DFT results

Formula & Space group & Case & Functional & Remark & Result \\
\hline
rhombohedral In4NiPt2 & R-3m & (10-11)-oriented surface, 10.9 Å slab & r²SCAN & - & mean nearest-neighbour distance 2.629 angstrom; geometric slab thickness excluding atomic radii 9.160 angstrom; shortest nearest-neighbor distance 2.533 angstrom \\
trigonal MnTe2 & P-3m1 & 2D sheet, 3 layers thick & HSEsol & - & net magnetic moment μ 1.03 μB per atom \\
monoclinic Co4SrBaO6 & C2/m & - & BEEF-vdW & - & density of states N(E) averaged over approximately E_F ± 0.4 eV 0.828 states/eV per atom; spin polarisation near the Fermi level -68.29 %; maximum local spin moment 1.391 μB \\
Y3VO7 & C2221 & neutral O vacancy (site 1 of 5), 44-atom cell, from the pure elements & WC & doubtful: it includes the strain energy of another functional's geometry & formation energy E_f 5.69 eV \\
tetragonal In2ZnLa3 & P4/mmm & - & r²SCAN & - & density of states N(E) averaged over approximately E_F ± 0.2 eV 0.799 states/eV per atom \\
trigonal Pd7Pt2 & P-31m & neutral platinum vacancy (V_Pt), Pd-rich environment, 27 atoms per supercell & r2SCAN+SOC & doubtful: it includes the strain energy of another functional's geometry & formation energy E_f 1.30 eV \\
monoclinic Zn3Ni2Hf2 & C2/m & (100)-oriented surface, 8.2 Å slab & DFT-LDA & - & density of states N(E) averaged over approximately E_F ± 0.2 eV 0.804 states/eV per atom \\
CdZn3Se2Te2 & R3m & (11-20) surface, 4.2 Å film & HSE & - & surface energy per unit area 0.21 J/m² \\
hexagonal Al5W & P6322 & substitutional yttrium on the tungsten site (Y_W), 1 out of 8 & HISS & - & density of states N(E) averaged over approximately E_F ± 0.4 eV 0.175 states/eV per atom \\
cubic InNiPdY & F-43m & - & GGA-PBEsol & - & B_0 117 GPa \\
In3GaSe4 & Cm & sheet, 1 layer & HSE06+D3(BJ) & doubtful & E_vac − E_CBM 3.99 eV \\
rhombohedral Hg2Cd2STe3 & R3m & (11-20)-oriented surface, 9.0 Å slab & r²SCAN & - & mean nearest-neighbour distance 2.670 angstrom; geometric slab thickness excluding atomic radii 7.611 angstrom; shortest nearest-neighbor distance 2.456 angstrom \\